Simulation summary

Ti2N2Te [P-3m1] | PBEsol | bulk modulus 133 GPa
In4AlP4Sb [R3m] | MACE-MPA-0 (machine-learned potential) | bulk modulus 64 GPa